DFT results

Cl replacing O (Cl(O)) in monoclinic ZrO2 (charge +2, spin 1/2, on the O site with 3 Zr at a mean 2.09 Å, about C1 symmetry, nucleus: O with 3 Zr at 2.05 to 2.18 Å, 2.62 Å from the atom with the most spin) was studied in PBEsol on HSE06 geometries (remark: this charge is never the stable one), where its isotropic ¹⁷O hyperfine coupling a equals -8.44 MHz, its axial ¹⁷O hyperfine coupling b (A∥ = a + 2b) equals -14.2 MHz, its quadrupole coupling eQVzz/h of ¹⁷O equals -1.25 MHz and its net spin on the atom (in its Voronoi cell) equals 0.091 electrons.
tetragonal P42/nmc Hf0.5Zr0.5O2 with Ti substituting 6.25% of the cations (polar-phase (111) in-plane lattice, ε∥ = +3%, this phase in its lowest-energy epitaxial orientation, single quasirandom Hf15Zr15Ti2O64 supercell) was studied in r2SCAN+rVV10 (remark: the tetragonal cell is distorted, and is tetragonal only on average), where its effective coordination number of Ti equals 5.1, its mean bond length of Ti equals 1.940 Å, its effective coordination number of Hf equals 6.3, its mean bond length of Hf equals 2.113 Å, its effective coordination number of Zr equals 6.4 and its mean bond length of Zr equals 2.147 Å.
An O atom (bonded to 1 In and 2 Zn at 1.96 to 2.03 Å) in amorphous ternary oxide containing indium and zinc in a mole ratio of 1 to 1 (quenched sample no. 1, free of defects) was studied in HSE06 on r2SCAN geometries (remark: such values missed their lab check; a learned potential made the glass; the sign means little, as η is near 1), where its quadrupole coupling C_Q of ¹⁷O equals 3.04 MHz.
Within r²SCAN, an O atom (bonded to 1 In, 1 Ga and 1 Zn at 1.84 to 2.08 Å) in amorphous InGaZnO4 of low density (5.24 g/cm³) (defect-free, quenched sample 6) (remark: such values missed their lab check; a learned potential made the glass) is found to have a quadrupole coupling C_Q of ¹⁷O of 4.91 MHz and a field-gradient asymmetry η of 0.68.
Within harmonic transition-state theory on r2SCAN+rVV10//rev-vdW-DF2, the reaction MoO(OH)Br2* + H* → MoOBr2* + H2O* on Mo/N-terminated β-Mo2N(001) (remark: the same calculation in rev-vdW-DF2 missed its lab check on barriers; the saddle is only one stage's, and another may be higher; DFT didn't follow the whole path) is found to have a log10 of the forward rate constant in s⁻¹ (200 °C, per site at unit coverages) of -8.6, a log10 of the forward rate constant in s⁻¹ (300 °C, per site at unit coverages) of -4.7, a log10 of the forward rate constant in s⁻¹ (400 °C, per site at unit coverages) of -2.0 and a log10 of the backward rate constant in s⁻¹ (300 °C, per site at unit coverages) of 9.2.
An O atom (neighbours Ga at 1.88 Å (which has 4 O), Zn at 1.98 Å (4 O), Zn at 2.12 Å (3 O), In at 2.29 Å (6 O); 2.55 Å from the defect) at an O vacancy holding two H (charge 0; as two H on metals; the missing O was bonded to 1 In, 1 Ga and 2 Zn; nearest metals Ga at 1.9 Å, Zn at 2.1 Å, Zn at 2.1 Å, In at 2.4 Å and Zn at 3.3 Å) in amorphous In-Ga-Zn oxide (In:Ga:Zn = 2:1:3) was studied in r²SCAN (remark: not checked against measurements; a learned potential made the glass; with the core hole its sign may differ), where its initial-state O 1s binding-energy shift (relative to its element's mean in the defect-free film) equals 0.35 eV and its initial-state O 1s binding-energy shift (relative to the same atom without the defect) equals -0.31 eV.
diffusion of the Al self-interstitial along the Σ5 (310)[001] symmetric tilt grain boundary in L12 Al3Sc was studied in RPBE (remark: not checked against measurements; may depend on the cell's width), where its migration barrier (along [1-30]) equals 1.65 eV, its migration barrier in the easiest direction minus the bulk's equals -0.03 eV and its migration barrier in the easiest direction minus the bulk's, plus the segregation energy equals -2.16 eV.
Within harmonic transition-state theory on optB88-vdW//rev-vdW-DF2, SiF3CH3* decomposition to CH3* + SiF3* on an Ni-terminated δ-Ni2Si(100) slab with axes labelled so that b < a < c (remark: the same calculation in rev-vdW-DF2 missed its lab check on barriers) is found to have a log10 of the forward rate constant in s⁻¹ (200 °C) of 3.0, a log10 of the forward rate constant in s⁻¹ (300 °C) of 4.5, a log10 of the forward rate constant in s⁻¹ (400 °C) of 5.5, a log10 of the backward rate constant in s⁻¹ (300 °C, per site at unit coverages) of 4.5 and a log10 of the reaction probability per collision from the gas (300 °C) of -7.2.